Computed values

Calculations on a W atom (in C5O5W; bonded to 5 C, and to 3 W of the surface) of the adsorbed product of the step W(CO)6 → W(CO)5* + CO* on bare W(110) (coverage 0.88 per nm²) with r2SCAN ΔSCF on r2SCAN+rVV10 geometries (remark: its lab check passed, but had no case like this; the product may have lower forms; less sure for a transition metal in a compound) yield a W 4f7/2 binding energy (referenced to the Fermi level, calibrated to one measured line) of 31.02 eV, a ΔBE(W 4f7/2) vs. the substrate peak of -0.37 eV, an initial-state contribution to the substrate-referenced tungsten 4f7/2 binding-energy shift of -0.59 eV and a screening component of the substrate-referenced tungsten 4f7/2 binding-energy shift of 0.22 eV.